{"compound": "clean TiN(100)", "system": "Cl atom (in Cl2Ti; bonded to Ti, and to Ti of the surface; one of 2 alike) of the adsorbed product of the step TiCl3* → TiCl2* + Cl* (earlier: TiCl4 dissociates at its bond to Cl), coverage = 0.86/nm2", "method": "r²SCAN+rVV10", "remark": "the product may have lower forms", "bond length Cl-Ti [Å]": 2.30, "bond length Cl-Ti (to the surface) [Å]": 2.58, "height above the adsorbate-free surface's top heavy atom [Å]": 2.5}
{"compound": "clean (110) face of TiO2 in the rutile structure", "system": "Cl atom (bonded to Ti of the surface) of reacted SiMe3Cl (split into C3H9Si (on O) and Cl (on Ti)), coverage = 0.87/nm2", "method": "r²SCAN+rVV10", "remark": "other products may be lower", "bond length Cl-Ti (to the surface) [Å]": 2.24, "height above the adsorbate-free surface's top heavy atom [Å]": 1.2}